Compound & Space group & Case & Theory & Remark & Result \\
\hline
rutile titanium dioxide & P4$_2$/mnm & iron incorporated on the titanium sublattice (Fe$_\text{Ti}$) & DD-RSH-CAM & this charge state isn't settled & distance from the Fe atom to its nearest neighbour, O (charge +4) 1.81 Å; displacement of the Fe atom from the lattice site (charge +4) 0.46 Å \\
β-Si$_3$N$_4$(0001) with surface densities of 6.0 nm⁻² for NH$_2$ and 6.0 nm⁻² for NH & - & band of the torsion of NH2 bonded to Hf (mixed with the wag of NH2 bonded to Hf; rock of NH2 bonded to Hf; one mode per cell) at the reacting site after the step N-Hf(NH2)(NEtMe)2* + NH3 → N-Hf(NH2)2(NEtMe)* + HNEtMe (earlier: Hf(NEtMe)4 binds at N-H and loses NEtMe as HNEtMe, then NH3 replaces the grafted group's NEtMe with NH2, releasing HNEtMe), supercell cross-section 1.5 nm² & rev-vdW-DF2 & not checked against measurements; the product may have lower forms; less sure, as it couples to atoms that were held & infrared intensity (per cell, field normal to the surface) 2.2 km/mol \\
hydroxylated rutile SnO2(110), with 4.7 terminal OH and 4.7 bridging OH per nm² & - & reaction O-H* + Sn(OtBu)4 → O-Sn(OtBu)3* + tBuOH (first ligand exchange), 1.29 nm² cell & r²SCAN+rVV10 & crowded by its periodic images; sensitive to the slab's thickness & zero-point correction to the adsorption energy before reaction -0.07 eV \\
diffusion of the O vacancy in bulk monoclinic HfO2 & - & defect charge 0 & DD-PBE0 & the same calculation in r2SCAN missed its lab check; not relaxed in its magnetic state & migration barrier of the O vacancy 2.08 eV \\
titanium aluminide & P4/mmm & L1₀, equal biaxial tensile strain in (001), normal direction relaxed & r2SCAN & run without spin, though a magnetic state lies lower at the highest stress; past the first instability in r2SCAN & mean in-plane true stress (at 8% biaxial strain) 9.12 GPa; mean in-plane true stress (at 9% biaxial strain) 8.98 GPa; mean in-plane true stress (at 10% biaxial strain) 7.55 GPa \\
otherwise clean Ge(001)-2×1 & - & reaction SiH2Cl* → SiHCl* + H* (decomposition of an adsorbed fragment; the group's H moves to a surface Ge atom that is three or more bonds from its site, and its Si atom bonds to a surface Ge atom that is two bonds from its site) at the two atoms of one dimer (Ge-SiH2Cl and Ge-Cl), 2.56 nm² cell & rev-vdW-DF2//r²SCAN+rVV10 & r2SCAN+rVV10 missed its lab check on barriers; a higher saddle may lie on the way; a state with two lone dangling bonds may have a lower, spin-polarized form; other bonds change too; the reference surface relaxed to a lower form & activation barrier 1.16 eV; reverse barrier 0.50 eV \\
titanium nitride & Fm-3m & cadmium diffusion by exchange with a vacancy, substitutional on the N site, paired with V_N & optB86b-vdW on r²SCAN geometries & not checked against measurements; activation energies built on it missed their lab check & migration barrier (in all three dimensions) 3.25 eV; top of the highest hop in which the guest moves (above the lowest guest-vacancy pair) 1.74 eV \\
beta-Ga2O3 & C2/m & Na on Ga's site, on the Ga site with 6 O neighbours at a mean 2.00 Å, net spin 1 μB at charge +1 and 0 μB at charge 0 & DD-r²SCAN & such barriers missed their lab check, and real ones can be far lower & classical capture barrier from the configuration-coordinate curves (electron capture at charge +1) 1.03 eV; Marcus capture barrier (electron capture at charge +1) 1.10 eV \\